Within r2SCAN ΔSCF on r2SCAN+rVV10 geometries, a Sb atom (in C10H28GeO2SbSi2; bonded to 2 Si and Ge) of the adsorbed product of the step O-Ge(OEt)3* + Sb(SiMe3)3 → O-Ge(OEt)2(Sb(SiMe3)2)* + SiMe3(OEt) (earlier: Ge(OEt)4 binds at O-H and loses OEt as EtOH) on α-cristobalite SiO2 (101) with silanol number αOH = 4.9 nm⁻² (single silanols) (0.61 nm⁻² coverage) (remark: not checked against measurements; the product may have lower forms) is found to have an initial-state part of the Sb 3d5/2 shift (relative to Sb bonded to 3 Si in gaseous Sb(SiMe3)3) of 1.62 eV.